Simulation summary

formula & space group & functional & result \\
\hline
Hf10C9 & C2/c & DFT-r2SCAN & N_5d(EF) of Hf in states/(eV·Hf atom) 0.27; N_2p(EF) of C in states/(eV·C atom) 0.099 \\
Cu8Zn2Si & C2/m & DFT-r2SCAN & N_3d(EF) of Cu in states/(eV·Cu atom) 0.086; N_3d(EF) of Zn in states/(eV·Zn atom) 0.007; N_3p(EF) of Si in states/(eV·Si atom) 0.50 \\
Sr3Au2Sn & P4/mmm & DFT-r2SCAN & N_4d(EF) of Sr in states/(eV·Sr atom) 0.55; N_5d(EF) of Au in states/(eV·Au atom) 0.035; N_5s(EF) of Sn in states/(eV·Sn atom) 0.027; N_5p(EF) of Sn in states/(eV·Sn atom) 0.48 \\
Pt3Si2 & Cmcm & DFT-r2SCAN & N_5d(EF) of Pt in states/(eV·Pt atom) 0.22; N_3p(EF) of Si in states/(eV·Si atom) 0.26 \\